- tetragonal Cd2SiS4 (123) surface [I-4, no. 82]: r2SCAN+rVV10 surface energy 0.72 J/m²
- spinel CdAl2S4 [Fd-3m], (210) surface: r2SCAN meta-GGA surface energy 0.68 J/m²
- hexagonal Zn3Ag2La (10-11) surface [P6/mmm, no. 191]: r2SCAN meta-GGA surface energy 1.14 J/m²
- A15 Mo3Ge [Pm-3n], (210) surface: r2SCAN meta-GGA surface energy 2.66 J/m²
- orthorhombic Sn4Pd2Sr (101) surface [Cmcm, no. 63]: r2SCAN+rVV10 surface energy 0.98 J/m²
- Ca3Fe2Re2O12 [P1], (001) surface: r2SCAN meta-GGA surface energy 0.81 J/m²
- orthorhombic SnZnAsP (001) surface [I2_12_12_1, no. 24]: r2SCAN meta-GGA (remark: may be polar) surface energy 0.96 J/m²
- TaVB3 [Cmcm], (131) surface: r2SCAN meta-GGA surface energy 2.52 J/m²
- hexagonal Ta7BiO19 (10-11) surface [P-6c2, no. 188]: r2SCAN meta-GGA surface energy 1.22 J/m²
- trigonal K2SO3 (potassium sulfite) [P-3m1, no. 164], (11-22)-oriented surface: r2SCAN+rVV10 surface energy 0.47 J/m²
- cubic BeMnTi2 (100) surface [Fm-3m, no. 225], no spin: r2SCAN meta-GGA surface energy 2.78 J/m²
- AgMg2GaS4 [Pmn21], (110) surface: r2SCAN meta-GGA surface energy 0.48 J/m²
- tetragonal GaInZnSe4 (102) surface [I-4, no. 82]: r2SCAN meta-GGA surface energy 0.51 J/m²
- orthorhombic GaBa4O (001) surface [Cmcm, no. 63]: r2SCAN meta-GGA surface energy 0.23 J/m²
- triclinic FeBiLi4Te2O12 (001) surface [P1, no. 1]: r2SCAN meta-GGA surface energy 1.04 J/m²
- tetragonal CuLa4 (110) surface [I4/m, no. 87]: DFT (PBEsol) surface energy 0.87 J/m²
- tetragonal HgCuAgSiS4 (101) surface [I-4, no. 82]: r2SCAN+rVV10 surface energy 0.54 J/m²
- CrAl3 [Pm-3m], (110) surface: r2SCAN meta-GGA surface energy 1.43 J/m²
- cubic Hf4BN3 (100) surface [Pm-3m, no. 221]: r2SCAN meta-GGA surface energy 1.68 J/m²
- tetragonal Ni2SrSb2 (105) surface [I4/mmm, no. 139], no spin: r2SCAN meta-GGA surface energy 0.61 J/m²
- tetragonal Hg4Te3Se (100) surface [P-4m2, no. 115]: r2SCAN+rVV10 surface energy 0.27 J/m²
- orthorhombic Mn2MoB4 (112) surface [Immm, no. 71]: r2SCAN meta-GGA surface energy 1.98 J/m²
- hexagonal AlCu2 (10-12) surface [P6_3/mmc, no. 194]: r2SCAN meta-GGA surface energy 1.47 J/m²
- orthorhombic SnNa2S2 (001) surface [Pnma, no. 62]: r2SCAN+rVV10 surface energy 0.33 J/m²